Simulation summary

compound  symmetry  system  functional  remark  formation energy [eV]
orthorhombic zirconium tantalum cobalt silicide Zr₂TaCo₂Si₃  Cmc2₁  V_Ta[0] defect, vs. pure elements, 48 atoms/cell  r²SCAN+rVV10  doubtful: it includes the strain energy of another functional's geometry  3.47
trigonal ordered In₀.₅Ga₀.₅S₀.₅Se₀.₅  P3m1  V_In[0] defect (next to 1 Ga and 3 S), vs. pure elements, 32 atoms/cell  PBE+D3(BJ)  -  3.27
trigonal SnGe₃Si₈  P3m1  V_Si[0] defect (site 5 of 8), vs. pure elements, 36 atoms/cell  PET-OMat-S (machine-learned potential)  -  2.72
rhombohedral ordered In₀.₅GaAl₀.₅O₃  R3  Ga_In[0] defect, vs. pure elements, 40 atoms/cell  MACE-MPA-0 (machine-learned potential)  -  -0.64
trigonal ordered Cd₀.₁₂₅Hg₀.₁₂₅Zn₀.₇₅S  P3m1  V_S[0] defect (site 1 of 8), vs. pure elements, 48 atoms/cell  PBE+D4  doubtful: it includes the strain energy of another functional's geometry  1.84
monoclinic Ca₂Mg₄AsN₃  Cm  V_As[0] defect, vs. pure elements, 50 atoms/cell  PBE+D3(BJ)  doubtful: it includes the strain energy of another functional's geometry  2.61
Mo3B2  P4/mbm  neutral Mo vacancy (12-fold site), 30-atom cell, Mo-rich  r2SCAN  doubtful: it includes the strain energy of another functional's geometry  1.42
monoclinic Ti₃Nb₂CN₄  Cm  V_N[0] defect (site 4 of 4), vs. pure elements, 30 atoms/cell  PBEsol  -  2.44
hexagonal NbSiC₂  P6₃mc  V_Nb[0] defect, vs. pure elements, 32 atoms/cell  PBEsol  doubtful: it includes the strain energy of another functional's geometry  3.45
monoclinic Ag-Cu-Sn compound AgCu₂Sn  P2₁/m  V_Ag[0] defect, vs. pure elements, 32 atoms/cell  r2SCAN  -  0.29
orthorhombic zirconium silicon sulfide  Cmme  V_Si[0] defect, referenced to the elemental phases, 24 atoms per supercell, biaxial ε_∥ = +1.6% in (110)  MACE-MPA-0 (machine-learned potential)  -  1.89
rhombohedral Ni-Al compound NiAl₄  R3̄m  Alᵢ[0] defect, 35-atom supercell, Al-rich conditions  PBE  -  1.92